CaMnSi (space group P4/nmm) by r²SCAN -> bulk elastic modulus 58 GPa